{"formula": "CdAc2O4", "sg": "I4/mmm, #139", "xc": "r2SCAN", "remark": "without LO-TO splitting", "highest-frequency Γ mode without LO–TO splitting [cm^-1]": 656}
{"formula": "MgCd3Zn2Se6", "sg": "P3m1, #156", "case": "(11-20) plane strained biaxially by +0.8%", "xc": "HSE06", "lattice strain perpendicular to the (11-20) planes [%]": -0.769}
{"formula": "Al5NP4", "sg": "Imm2, #44", "xc": "r2SCAN", "remark": "without LO-TO splitting", "highest-frequency Γ mode without LO–TO splitting [cm^-1]": 661}
{"formula": "FrK2F3", "sg": "P-3m1, #164", "case": "uniaxially strained by -1.2% along [0001]", "xc": "r2SCAN", "unit cell dimension a [Å]": 3.985, "c lattice constant [Å]": 9.573, "theoretical density [g cm⁻³]": 4.517, "mean distance to the closest neighbouring atom [Å]": 2.757, "minimum first-shell distance around F [Å]": 2.706, "maximum distance from F to its first-shell neighbors [Å]": 3.008}
{"formula": "xenon(II) fluoride", "sg": "I4/mmm, #139", "case": "under 4 GPa pressure", "xc": "HSE06+D3", "calculated E_gap [eV]": 4.1}
{"formula": "Zn2AsN3", "sg": "Cmc21, #36", "xc": "HSE06", "calculated minimum direct energy gap [eV]": 3.126}
{"formula": "CrCo5", "sg": "P-62m, #189", "case": "using the CrIr5 cell parameters", "xc": "PBEsol", "remark": "doubtful", "net magnetization [μB per atom]": 0.8}
{"formula": "RuB", "sg": "P-6m2", "xc": "PBEsol+SOC", "DOS near EF (about ±0.2 eV) [states/eV per atom]": 0.282, "average band velocity magnitude at EF [10⁵ m/s]": 6.504}
{"formula": "Zn4InGaO7", "sg": "P63/mmc, #194", "xc": "r2SCAN", "remark": "without LO-TO splitting", "highest-frequency Γ mode without LO–TO splitting [cm^-1]": 639}
{"formula": "MgYNi2P2", "sg": "P-3m1, #164", "xc": "SevenNet-l3i5 (machine-learned potential)", "frequency of the lowest Γ-point optical mode (negative values denote imaginary frequencies) [cm^-1]": 108.2}
{"formula": "Y2SbO2", "sg": "I4/mmm, #139", "xc": "PBEsol", "DOS near EF (about ±0.2 eV) [states/eV per atom]": 0.131, "G_VRH [GPa]": 38.73, "modulus of elasticity (Hill average) [GPa]": 99.97, "C11 [GPa]": 152.9, "C12 [GPa]": 69.45, "C13 [GPa]": 39.34}
{"formula": "ScTiW4", "sg": "F-43m, #216", "case": "using the ScTiFe4 cell parameters", "xc": "SevenNet-0 (machine-learned potential)", "remark": "without LO-TO splitting", "highest-frequency Γ mode without LO–TO splitting [cm^-1]": 374}
{"formula": "Hf3Ir2Cu", "sg": "P4/mmm, #123", "xc": "optB86b-vdW", "formation energy [eV/atom]": -0.7}
{"formula": "SnPb2CGe2", "sg": "I-4m2", "case": "+1.8% shear strain between [001] and [110]", "xc": "r2SCAN", "frequency of the lowest Γ-point optical mode (negative values denote imaginary frequencies) [cm^-1]": 39.98}
{"formula": "MgAg2SnS4", "sg": "I-42m", "case": "on the lattice of MgAg2SnSe4", "xc": "HSE06", "calculated minimum direct energy gap [eV]": 1.505}
{"formula": "CaEu2La3Zn3In3", "sg": "Imm2", "xc": "HSE12s", "net magnetization [μB per atom]": 1.2}